ReW2Si2 (No. 127) | PET-OMAD, Reuss's bound at 300 K (on a structure that the potential relaxed and DFT didn't) | bulk modulus in the Reuss approximation at 300 K computed with a machine-learned force field 261 GPa
Hg2CaLi (No. 225) | r²SCAN | volume per atom 23.1 Å^3/atom
AlCuRb2Sb2 (No. 59) | r²SCAN+rVV10 | volume per atom 32.6 Å^3/atom
GaCrMoSc (No. 131) | r²SCAN+rVV10 | maximum atomic magnetic moment μ_max 3.58 μ_B | net magnetization 0.00 T | FM stabilisation energy against the most favourable competing order -269 meV per magnetic atom
TlC2O2 (No. 69) | r²SCAN | high-frequency dielectric constant 3.82
Cs2Na3(CN2)2(N3) (P1) | r²SCAN | static dielectric constant 8.5
Al2Ac2I (No. 194) | r²SCAN+rVV10 | volume per atom 32.2 Å^3/atom
BiSr (No. 194) | r²SCAN | volume per atom 39.8 Å^3/atom